DFT-PBE gives TiIrSi2 (No. 123) a formation energy of -0.53 eV/atom. DFT-r2SCAN predicts that Zr2TaMoC4 (No. 12) has a formation energy of -0.74 eV/atom. DFT-PBE predicts that Ge4S2SeTe (Pm) (remark: doubtful: it includes the strain energy of another functional's geometry) has a formation energy of -0.18 eV/atom. DFT-PBEsol predicts that Li2TaNbO6 (R3) has a formation energy of -2.73 eV/atom.